Computed values

Cu4KMo4N8Na3 [I-4m2] by GGA-PBE (remark: doubtful: the cell and its end members may not have kept one structure) → mixing energy relative to KCuMoN2 and NaCuMoN2 in the P-4m2 structure 8.126 meV atom⁻¹